Formula  System  Method  Remark  C_Q (e²qQ/h) of ¹¹⁵In [MHz]  Quadrupolar asymmetry parameter η_Q
amorphous In-Zn-O with In:Zn = 1:2  In atom (bonded to 4 O and 1 H; to 5 O without the defect; 1.84 Å from the defect) at an O vacancy holding two H (charge 0; as two H on metals; the missing O was bonded to 2 In and 1 Zn; nearest metals Zn at 1.8 Å, In at 1.9 Å, In at 2.4 Å, In at 3.1 Å and Zn at 3.6 Å)  r²SCAN  such values missed their lab check, which had only other elements; a learned potential made the glass  -197  0.56
amorphous In-Zn-O with In:Zn = 5:1  In atom (bonded to 5 O; to 6 O without the defect; 2.44 Å from the defect) at an O vacancy (charge 0; the missing O was bonded to 3 In; nearest metals In at 2.3 Å, In at 2.3 Å, In at 2.4 Å, In at 2.8 Å and In at 3.2 Å)  r²SCAN  such values missed their lab check, which had only other elements; a learned potential made the glass  234  0.41
amorphous oxide with a metal composition of In:Ga:Zn = 4:1:1  In atom (bonded to 5 O; 3.44 Å from the defect) at interstitial H (charge +1; as a hydroxyl; nearest metals In at 2.5 Å, In at 2.5 Å, In at 2.8 Å, In at 3.0 Å and In at 3.3 Å)  r²SCAN  such values missed their lab check, which had only other elements; a learned potential made the glass  240  0.23
amorphous In-Zn-O with In:Zn = 2:1  In atom (bonded to 5 O at 2.04 to 2.30 Å), quenched structure 3, no defects  r²SCAN  such values missed their lab check, which had only other elements; a learned potential made the glass  -187  0.72
amorphous oxide with a metal composition of In:Ga:Zn = 2:3:1  In atom (bonded to 5 O; 2.68 Å from the defect) at interstitial H (charge -1; as a hydroxyl; nearest metals Zn at 2.4 Å, Ga at 2.6 Å, In at 2.7 Å, In at 2.8 Å and Ga at 3.0 Å)  r²SCAN  such values missed their lab check, which had only other elements; a learned potential made the glass; it may ionize in a larger cell; metals trap two of the electrons, and in HSE06 such forms are almost never as stable as charge +1  -186  0.40
amorphous In-Ga-O with In:Ga = 2:1  In atom (bonded to 5 O and 1 H; to 6 O without the defect; 2.07 Å from the defect) at interstitial H (charge -1; as H on metal; nearest metals Ga at 1.6 Å, In at 2.1 Å, In at 2.6 Å, In at 3.2 Å and In at 3.5 Å)  r²SCAN  such values missed their lab check, which had only other elements; a learned potential made the glass; usually not the lowest form at this charge; the sign means little, as η is near 1  245  0.98